DFT results

We ran r²SCAN0 on tetragonal Mg$_2$AgInSe$_4$ (I$\bar{4}$2m) (at 1 GPa) and found that its calculated bandgap is 3.2 eV.

We ran PBEsol on tetragonal LaSc$_2$Zn (P4/mmm) and found that its c$_{33}$ is 51.12 GPa, its c$_{44}$ is 43.06 GPa, its direction-averaged Drude plasma frequency is 4.138 eV, its Drude ħω_p (ab-plane component) is 4.512 eV, its free-carrier plasma energy in the c direction is 3.265 eV and its directionally averaged resistivity–mean free path product is 11.07 10⁻¹⁶ Ω m².

We ran HSE12s on orthorhombic KAuSe (Cmcm) and found that its calculated minimum direct band gap is 3.003 eV.

We ran PET-MAD-S 1.6 (machine-learned potential) on rhombohedral Sc$_2$InAlN$_4$ (R$\bar{3}$m) and found that its ΔH$_f$ is -1.4 eV atom⁻¹.

We ran M08-HX on rhombohedral LaBN$_2$ (R$\bar{3}$m) (-2.25% biaxial strain in the (10-10) plane) and found that its calculated minimum direct band gap is 6.601 eV.

We ran r²SCAN+SOC on orthorhombic Ta$_3$NbV$_4$Al$_4$ (Pmm2) and found that its V/N is 15 Å³ per atom.

When tetragonal MoSiSb (I4mm) is calculated with r²SCAN+D3(BJ)+SOC, the ΔH$_f$ is 0.1 eV atom⁻¹.

We ran GFN1-xTB (tight binding) on tetragonal ordered Hf$_{0.25}$Ti$_{0.75}$N (I4/mmm) and found that its V/N is 9 Å³ per atom.

When tetragonal Sc$_4$HfZrCo$_6$ (I4/mmm) is calculated with SevenNet-0 (machine-learned potential), the V/N is 15 Å³ per atom.

When orthorhombic Cd$_3$Hg$_2$S$_4$Te (Imm2) (-1.5% biaxial strain in the (100) plane) is calculated with HISS+SOC, the calculated bandgap is 1.0 eV.

We ran r²SCAN on monoclinic BeZnCdTe$_3$ (Cc) and found that its aggregate compressional wave velocity V$_P$ is 3.827 km s⁻¹, its speed of sound (shear waves, polycrystal) is 2.100 km s⁻¹ and its Debye temperature from elastic wave velocities is 228.6 K.

We ran PBEsol on VIr3 (Pm-3m) and found that its lowest optical phonon frequency at Γ (imaginary shown as negative) is 124.0 cm-1.

When AlNbO4 (Pnc2) is calculated with TPSS, the calculated minimum direct band gap is 3.572 eV.

We ran PBEsol on Zn3SeTe2 (P3m1) and found that its calculated bandgap is 0.6 eV.

We ran r²SCAN on tetragonal PoGa$_2$Se$_4$ (I4/m) and found that its hole effective mass (harmonic mean over directions) is 0.835 mₑ.

When rhombohedral Ga$_2$Al$_3$PAs$_4$ (R3m) is calculated with PBEsol, the lowest optical phonon frequency at Γ (imaginary shown as negative) is 48.77 cm-1.

We ran SG4 on orthorhombic YInO$_3$ (+2.25% shear strain between [001] and [010]) and found that its average ε$_∞$ is 4.627 and its direction-averaged n(0) is 2.151.

We ran PBEsol on Hf4NiAl (I422) and found that its calculated bandgap is 0.0 eV.

We ran HISS on orthorhombic Ti$_2$PtAl$_3$ (Cmmm) and found that its calculated bandgap is 0.0 eV.

When cubic Gd$_3$CoSn (Pm$\bar{3}$m) is calculated with mBEEF, the V/N is 27 Å³ per atom.

We ran r²SCANh on CdHgS2 (P-4m2) (at 8 GPa) and found that its calculated minimum direct band gap is 1.302 eV.

When BaLaCu2Bi2 (P-3m1) is calculated with SevenNet-0 (machine-learned potential) (remark: without LO-TO splitting), the highest optical phonon frequency at Γ is 133 cm-1.

We ran r²SCAN on tetragonal YTiWIr$_2$ (I$\bar{4}$m2) and found that its calculated density is 12.13 g/cm³, its average nearest-neighbor distance is 2.676 Å, its lattice constant a is 4.312 Å, its length of lattice vector c is 10.38 Å and its average nearest-neighbor distance at the 4-coordinate W site is 2.516 Å.

We ran r²SCAN on tetragonal YIrCoSi$_2$ (I$\bar{4}$m2) (on the lattice of CaIrCoSi2) and found that its electronic density of states near the Fermi level (within about 0.2 eV) is 0.362 states/eV per atom, its direction-averaged Drude plasma frequency is 4.166 eV, its Drude ħω_p (ab-plane component) is 3.550 eV, its free-carrier plasma energy in the c direction is 5.184 eV, its directionally averaged resistivity–mean free path product is 16.83 10⁻¹⁶ Ω m² and its basal-plane ρλ is 20.98 10⁻¹⁶ Ω m².

When PbSnSSe (P2/m) is calculated with HSE06, the V/N is 27 Å³ per atom.

We ran PET-OMat-S (machine-learned potential) on monoclinic Au$_2$HgSiS$_2$Se$_2$ (C2) and found that its bulk modulus K is 8 GPa.

We ran PBEsol on MgBe2ZnS4 (P-42m) (+2% biaxial strain in the (001) plane, other dimensions held) and found that its strain energy is 7.124 meV/atom and its mean biaxial stress (tension positive) is 3.170 GPa.

When L12 CrPd$_3$ (-0.5% uniaxial strain along [001]) is calculated with r²SCAN+rVV10, the electronic density of states near the Fermi level (within about 0.4 eV) is 1.091 states/eV per atom, the largest local magnetic moment (spin contribution) is 3.533 μB, the strain energy is 0.110 meV/atom and the axial stress under uniaxial loading (tensile positive) is -0.510 GPa.

When rhombohedral CaGa$_2$As$_2$O$_7$ (R32) is calculated with LDA (remark: doubtful: it includes the strain energy of another functional's geometry), the ΔH$_f$ is -2.1 eV atom⁻¹.

When rhombohedral YNiAuZn (R3m) (+1.5% biaxial strain in the (0001) plane) is calculated with HSE06, the lowest optical phonon frequency at Γ (imaginary shown as negative) is 85.90 cm-1.

We ran PBEsol on tetragonal Zr$_2$AuZn (P4/mmm) and found that its lattice constant a is 3.090 Å, its length of lattice vector c is 7.720 Å, its calculated density is 10.02 g/cm³ and its average nearest-neighbor distance is 2.895 Å.

We ran LDA on C49-TiSi$_2$ (+4.5% uniaxial strain along [001]) and found that its electronic density of states near the Fermi level (within about 0.2 eV) is 0.275 states/eV per atom, its strain energy is 22.68 meV/atom and its axial stress under uniaxial loading (tensile positive) is 11.67 GPa.